First-principles data

[optB88-vdW//rev-vdW-DF2] reaction HfCpCl3* → Hf(cyclo[CCHCHCHCH])Cl3* + H* on Si-terminated HfSi(210) (axes b < c < a) (remark: this method puts whole depositions too far uphill; an adsorbate's ring lies on the surface, and has nearly left its metal): reaction energy with each species adsorbed separately = 0.15 eV
[rev-vdW-DF2] bond scission CH3CH2I(a) → C2H5(a) + I(a) on Mo(110) with an ethylbenzene adlayer of 1.7 molecules/nm², 1.75 nm² cell, PhEt: ethylbenzene (remark: not checked against measurements; the search may have missed a lower arrangement of the layer): reaction energy with each species adsorbed separately = -2.05 eV
[optB88-vdW//rev-vdW-DF2] H transfer from adsorbed CH3CH2CH2 to the Si/Ti-terminated C54-TiSi2(131) surface (unit cell with a < b < c) to give CH3CHCH2* and H* (remark: not checked against measurements): reaction energy with each species adsorbed separately = 0.22 eV
[RPBE//rev-vdW-DF2] elementary step SiCH3* + * → CH3* + Si* on Pt(111) (remark: not checked against measurements): reaction energy with each species adsorbed separately = 0.91 eV
[rev-vdW-DF2] loss of one H atom from adsorbed AlH2Cl to the surface, forming AlHCl* and H*, on Al-terminated Ni2Al3(10-11) (remark: this method puts whole depositions too far uphill): reaction energy with each species adsorbed separately = 0.03 eV
[RPBE//rev-vdW-DF2] the reaction HfHNCl* → HfHCl* + N* on Hf/N-terminated HfN(100) (remark: this method puts whole depositions too far uphill): reaction energy with each species adsorbed separately = 2.55 eV
[optB88-vdW//rev-vdW-DF2] *CH3CH2OH → *CH2CH2OH + *H on CO*-precovered Ir(111), 7.8 CO* nm⁻², lateral cell area: 1.03 nm² (remark: not checked against measurements; the layer rearranges into a higher form than its reference, and a lower one may exist): reaction energy with each species adsorbed separately = 0.48 eV
[RPBE//rev-vdW-DF2] surface reaction CH3O* → HCHO* + H* over θ-CuAl2(101) (Al/Cu termination) (remark: not checked against measurements): reaction energy with each species adsorbed separately = 0.81 eV
[r2SCAN+rVV10] fluorinated monoclinic ZrO2(-111), with 18.0 F per nm², ligand transfer F* + AlCl(CH3)2 → CH3* + AlFCl(CH3), which hands CH3 to a top Zr atom (originally bonded to 5 F and 3 O; already with 2 CH3 in place of as many F), 1.33 nm² cell (remark: not checked against measurements; a surface atom is also pulled from its site; the starting surface has a lower form; the surface is metastable, as it has a lower form): ΔE_r from isolated reactants to desorbed products = 1.31 eV, reaction energy from the separated reactants to the adsorbed products, before desorption = -1.01 eV, desorption energy of the volatile product = 2.32 eV
[r2SCAN+rVV10] bare Co(0001), reaction F* + SiF3* → SiF4 (ligand's removal by a reducing agent's fragment; following SiF4 → SiF3* + F*; the grafted Si is bonded to one Co of the surface), 0.84 nm² cell (remark: not checked against measurements): net reaction energy to the desorbed, separated products = 0.38 eV, pre-desorption reaction energy (to adsorbed products) = 0.71 eV
[PBE0-D3(BJ) on r2SCAN+rVV10 geometries] SrTiO3 glass, reaction Ti-O + NH3 → Ti-NH2 + H-O of one molecule with one Ti-O bond, for one 1.78 Å bond taken as typical, with O (coordinated to 1 Ti and 3 Sr, at 99°, 108° and 133° to the bond) displaced from the attacked Ti (4-fold coordinated by O) (remark: the same calculation in r2SCAN+rVV10 missed its lab check on reaction energies; a learned potential made the glass; other bonds change too; the search is unsure in glasses with a metal; the attacked bond doesn't fully break): product-state energy with the free molecule plus empty glass as the zero of energy (negative = more stable) = 1.37 eV
[RPBE//r2SCAN+rVV10] Si0.5Ge0.5(100)-(2×1) with one F per dimer atom, etch step (*Si)SiF3 + F(g) → *Si• + SiF4(g) (F• breaking the last Si-Si back bond; once the site has reacted with 2 F2), initial coordination shell of one Si at the site: 3 F at 1.56, 1.58 and 1.59 Å, 1 Si at 2.34 Å, supercell area 1.22 nm² (remark: not checked against measurements; one random arrangement of the alloy): ΔE_r from isolated reactants to desorbed products = -4.94 eV
[rev-vdW-DF2 on r2SCAN+rVV10 geometries] LaAlO3 glass, reaction Al-O + H2S → Al-SH + H-O of one molecule with one Al-O bond, at a 1.76 Å scissile bond chosen as representative, where the attacked aluminum has 4 O ligands and the leaving oxygen binds 2 Al and 1 La at 120° and 134° to the bond (remark: the same calculation in r2SCAN+rVV10 missed its lab check on reaction energies; a learned potential made the glass; other bonds change too; the search is unsure in glasses with a metal; the molecule falls apart with no barrier; the attacked bond doesn't fully break): product-state energy with the free molecule plus empty glass as the zero of energy (negative = more stable) = 2.00 eV
[optB88-vdW//rev-vdW-DF2] elementary reaction CH2CH* → CH2* + CH* on the Sc–Si termination of ScSi(010) (indices for a cell with c < a < b) (remark: not checked against measurements): reaction energy with each species adsorbed separately = 0.57 eV
[r2SCAN+rVV10] amorphous Al3O3N, reaction Al-N + H2 → Al-H + H-N of one molecule with one Al-N bond, at one 1.85 Å bond picked as typical, with the attacked Al bonded to 2 O and 2 N, and the leaving N to 4 Al at angles of 85°, 107° and 125° to the bond (remark: this method missed its lab check on reaction energies; a learned potential made the glass; other bonds change too; the search is unsure in glasses with a metal; the attacked bond doesn't fully break): product-state energy with the free molecule plus empty glass as the zero of energy (negative = more stable) = 1.98 eV
[RPBE//rev-vdW-DF2] the reaction Si2H6* → SiH3SiH2* + H* on Si-terminated CoSi2(111) precovered with 2.7 Me-amd per nm², 1.49 nm² cell, Me-amd: N,N'-dimethylacetamidinate (remark: not checked against measurements; the layer rearranges into a lower form than its reference; the layer rearranges into a higher form than its reference, and a lower one may exist; the layer has a lower arrangement that the search missed): reaction energy with each species adsorbed separately = 0.62 eV
[optB88-vdW//rev-vdW-DF2] reaction MoH2(cyclo[CCHCHCHCH])(Cp)* → MoH2(Cp)* + cyclo[CCHCHCHCH]* on Si-terminated Mo5Si3(110) (remark: this method puts whole depositions too far uphill): reaction energy with each species adsorbed separately = -0.86 eV
[HSE06-D3(BJ)//r2SCAN+rVV10 with a CCSD(T) cluster correction] otherwise hydrogen-terminated Ge(001) 2x1 surface, reaction GeH2* → Ge* + H2(g) (elimination from an adsorbed fragment; the group's H leaves with one of its own H atoms) bridging the two atoms of one dimer (Ge and Ge), lateral cell area of 2.56 nm² (remark: not checked against measurements; the surface rearranged as it relaxed): net reaction energy to the desorbed, separated products = 0.57 eV, pre-desorption reaction energy (to adsorbed products) = 0.53 eV, desorption energy of the gas-phase product = 0.04 eV
[r2SCAN+rVV10//rev-vdW-DF2] SiH2Cl2* → SiHCl2* + H* on the Si-terminated TaSi2(10-12) surface with 3.9 N(CH3)2/nm² preadsorbed, lateral cell area: 1.53 nm² (remark: not checked against measurements; an adsorbed state may be short-lived; it may split as it lands; the layer rearranges into a higher form than its reference, and a lower one may exist; the surface itself rearranges): reaction energy with each species adsorbed separately = -0.18 eV
[r2SCAN+rVV10] phosphosilicate glass with one P to eight Si (modelled as Si32P4O74), reaction Si-O + H2S → Si-SH + H-O of one molecule with one Si-O bond, at one 1.63 Å bond picked for a low transition state, with the attacked Si bonded to 4 O, and the leaving O to 2 Si at an angle of 127° to the bond (remark: this method missed its lab check on reaction energies; the glass is a bond-switching model): product-state energy with the free molecule plus empty glass as the zero of energy (negative = more stable) = 0.49 eV
[r2SCAN+rVV10//rev-vdW-DF2] SiH2I2* → SiHI2* + H* on Cl-precovered, Si-terminated NiSi2(111) (8.7 Cl/nm²), lateral cell area: 1.15 nm² (remark: not checked against measurements; the surface itself rearranges; an adsorbed state may be short-lived): reaction energy with each species adsorbed separately = 1.12 eV
[r2SCAN+rVV10//rev-vdW-DF2] dissociation of SiF4* into SiF3* and F* on the Si-terminated (112) surface of tetragonal WSi2 precovered with 9.6 F atoms/nm², lateral cell area: 1.24 nm² (remark: not checked against measurements; the surface itself rearranges; the layer rearranges into a higher form than its reference, and a lower one may exist; an adsorbed state may be short-lived; may include a further rebuilding of the surface): reaction energy with each species adsorbed separately = 0.94 eV
[rev-vdW-DF2 on r2SCAN+rVV10 geometries] hydrogenated amorphous silicon (a-Si:H) containing 10% hydrogen (H12Si108 supercell), reaction Si-H + NH3 → Si-NH2 + H2 of one molecule with one Si-H bond, one 1.5 Å Si–H bond picked for a low transition state, attacked Si bonded to H at 1.50 Å and Si at 2.35, 2.36 and 2.38 Å, leaving H bonded to 1 Si (remark: the same calculation in r2SCAN+rVV10 missed its lab check on reaction energies; a learned potential made the glass; some cells of the glass have a lower form): reaction energy ΔE (from the isolated molecule and bare glass, byproduct released as gas, negative if favorable) = -0.41 eV
[r2SCAN+rVV10//rev-vdW-DF2] the reaction CHNH* → CH* + NH* on Al-terminated D023-ZrAl3(110) (remark: not checked against measurements): reaction energy with each species adsorbed separately = -1.16 eV